DFT results

formula & space group & system & functional & remark & result \\
\hline
Zr2Pd4ZnAl & P-3m1 & - & DFT (r2SCAN) & - & V/N 17.0 Å³ per atom \\
LiBa2AlS4 & P2_1/m & - & PET-OMat-S (machine-learned potential) & without LO-TO splitting & highest phonon wavenumber at q = 0 (without LO–TO splitting) 447 cm^-1 \\
Sn2Te2Se & - & two-dimensional structure & DFT (r2SCAN) & - & electron work function 4.93 eV \\
L12 TaRh3 & - & (111) slab, 17.8 Å thick film & N12-SX & - & theoretical bandgap energy 0.00 eV \\
CaAgSb & Pnma & (010) slab, 4.6 Å thick film & hybrid DFT (HSE06) & - & ionisation energy 4.13 eV \\
Cs2NaTiF6 & Fm-3m & (110) slab, 9.3 Å thick film & DFT (PBEsol) & - & max. atomic spin moment m_s 0.865 μB \\
Rh2Sb & Pnma & - & N12 & doubtful: it includes the strain energy of another functional's geometry & ΔH_f -0.53 eV per atom \\
Mg2Sc6N & Fm-3m & - & MACE-MPA-0 (machine-learned potential) & - & Voigt–Reuss–Hill shear modulus 26.02 GPa; Hill-averaged Young's modulus 68.74 GPa; C11 75.18 GPa; C12 58.47 GPa; C44 52.99 GPa; ν_VRH 0.321 \\
SrAlInGe2O8 & P3 & - & DFT (PBEsol) & doubtful: the cell and its end members may not have kept one structure & mixing enthalpy with respect to P-3 SrAl2Ge2O8 and P-3 SrIn2Ge2O8 22.24 meV per atom \\
W2IrRhNi8 & P-4m2 & - & DFT (PBEsol) & - & theoretical bandgap energy 0.00 eV \\
Co3Pd2Ni3 & P3m1 & Ag at the Ni position (AgNi) (site 3 of 3), Ag doping level: 16.7% & HISS & doubtful: the cells may be in different spin or electronic states, so their differences needn't come from the stated change & electronic density of states near the Fermi level (within about 0.4 eV) 0.287 states/eV per atom; spin polarization near the Fermi level -24.14 %; net μ_spin per cell 17.09 μB; max. atomic spin moment m_s 2.260 μB \\
MgAg4Al2 & R-3m & (0001) slab, 20.8 Å thick film & DFT (r2SCAN) & - & specific surface energy 0.75 J/m² \\
MgScZnIn & F-43m & Li at the Mg position (LiMg), 1 out of 8 & DFT (r2SCAN) & - & lattice parameter along the a axis 6.814 Å; avg. dopant–NN distance (8 neighbors) 2.874 Å; atomic volume change ΔΩ/Ω_0 -0.626 % \\
Cu2MnGaSe4 & I-42m & neutral Cu-on-Mn antisite (CuMn), 32-atom host supercell & PBEsol+DMFT & - & maximum long-time d-shell magnetic moment in the paramagnetic phase 4.309 μB; largest instantaneous d-electron local moment 4.373 μB \\
ScOI & C2/m & - & rVV10 & - & directionally averaged hole effective mass (harmonic mean) 0.713 m0 \\
Ta2NbW3C6 & Cm & neutral W vacancy defect (VW) (site 2 of 3), supercell size: 24 atoms, reference: pure elements & DFT (r2SCAN) & - & E_form 4.76 eV \\
CaSb7Te6 & Pm & near configuration & PET-MAD-S 1.6 (machine-learned potential) & - & defect–defect interaction energy (negative if attractive) 0.144 eV \\
Cd2HgSTe2 & I-4m2 & neutral Hg-on-S antisite (HgS), 30-atom host supercell & DFT (r2SCAN) & - & net μ_spin per cell 1.998 μB; max. atomic spin moment m_s 0.106 μB \\
TiCo & Pnma & (100) slab, 7.8 Å thick film & HISS & doubtful: it includes the strain energy of another functional's geometry & specific surface energy 2.61 J/m² \\
ZrNi2Si2 & I4/mmm & Mg at the Ni position (MgNi), 1 out of 10 & PET-OMat-S (machine-learned potential) & - & substitution energy E_sub 1.67 eV \\
V8Ir & I4/mmm & (110) slab, 6.3 Å thick film & hybrid DFT (HSE06) & - & theoretical bandgap energy 0.00 eV \\
PdAu3Cu2In3 & P-62m & (10-10) slab, 6.6 Å thick film & vdW-DF3-opt1 & - & electronic density of states near the Fermi level (within about 0.2 eV) 0.422 states/eV per atom \\
Sr2AgAl & P2_1/m & (010) slab, 4.7 Å thick film & DFT (r2SCAN) & - & electronic density of states near the Fermi level (within about 0.2 eV) 0.781 states/eV per atom \\
PtV2Te6 & - & neutral Pt-on-vanadium antisite (Pt(V)) in a sheet, 27-atom host supercell & MS-B86bl & - & electronic density of states near the Fermi level (within about 0.4 eV) 0.332 states/eV per atom; spin polarization near the Fermi level 32.02 %; max. atomic spin moment m_s 1.749 μB \\